Ti4BN2 (space group Cmcm, no. 63) was studied in r²SCAN, where its energy below which phonons contribute half of the electrical resistivity at 77 K equals 21 meV. CaNiRuB2 (space group I-4m2) was studied in r²SCAN, where its energy below which phonons contribute half of the electrical resistivity at 77 K equals 18 meV. BaCuIn3 (space group I4mm) was studied in r²SCAN, where its energy below which phonons contribute half of the electrical resistivity at 77 K equals 9.1 meV. Within r²SCAN, YPtSn (space group P-62m, no. 189) is found to have an energy below which phonons contribute half of the electrical resistivity at 77 K of 9.7 meV.